DFT results

Crystal & Case & Theory & Remark & Binding energy to a neighboring Ni vacancy (positive = attractive) [eV] \\
\hline
substitutional Na on the Ni site in amorphous Ni$_{50}$Ta$_{50}$ & sample mean, one value per site & PBEsol on r2SCAN geometries & not checked against measurements; a learned potential made the glass; only 1 site gave a value; sites were chosen for an easy hop of the host's atom & 0.03 \\